Computed values

## Cd₂ZnC₁₀N₄O₈H₁₄Cl₄ (space group P1̄)
r2SCAN results
calculated band gap: 2.90 eV

## PbRu2S6 (space group P-31m), at 2 GPa
PBEsol+DMFT results
remark: doubtful: the k-points may have missed a band edge, or a crossing of bands
calculated band gap: 0.28 eV